BCRu (space group Amm2) was studied in RPA@r²SCAN (remark: doubtful: it includes the strain energy of another functional's geometry), where its mixing energy relative to RuB₂ and RuC₂ in the Pmmn structure equals 42.08 meV/atom.